low-density amorphous InGaZnO4 (4.75 g/cm³), O atom (bonded to 2 In, 1 Ga and 1 Zn at 1.85 to 2.37 Å), no defects, quench #5 by r²SCAN with semicore states (remark: such values missed their lab check; a learned potential made the glass) → quadrupole coupling C_Q of ¹⁷O -2.19 MHz